Computed values

r²SCAN predicts that Y<sub>2</sub>SiTe (space group I4<sub>1</sub>/amd) has a calculated band gap of 0.00 eV.
HSE06 predicts that AlInCu<sub>2</sub>Se<sub>2</sub>S<sub>2</sub> (space group P1) has a calculated band gap of 1.76 eV.
r2SCAN+U+rVV10 predicts that CdCu<sub>2</sub>O<sub>4</sub> (space group I4<sub>1</sub>/a) has a calculated band gap of 0.60 eV.
r2SCAN+U predicts that NiAsO<sub>3</sub> (space group R3) has a calculated band gap of 2.46 eV.